Computed values

## NiIr₂O₅ (space group C2/m)
r2SCAN+U results
formation energy: -0.70 eV per atom

## Pt₄Si (space group P-42₁c)
r²SCAN results
formation energy: -0.36 eV per atom

## Cu2MoO5 (space group C2/m)
r2SCAN+U results
formation energy: -1.34 eV per atom

## ScNi4Si3 (space group Cm)
r²SCAN results
formation energy: -0.67 eV per atom